Calculated properties

Q: What does r2SCAN+rVV10 give for an isolated Mn adatom on W(110) under 1.5% biaxial compressive strain?
A: The distance to the closest W atom at the transition state for the easiest surface hop is 2.58 Å, the saddle-point height over the outermost atom of the clean surface, lowest-energy hopping path is 2.17 Å, the Bader charge at the transition state of the lowest-barrier hop is 0.35 e and the absolute Hirshfeld spin moment of the adatom at the saddle point of the easiest hop is 4.37 μ_B.